DFT results

formula & symmetry & theory & electronic density of states near the Fermi level (within about 0.2 eV) [states/eV per atom] \\
\hline
AuGaTe2 & P3m1, #156 & r2SCAN+rVV10 & 0.605 \\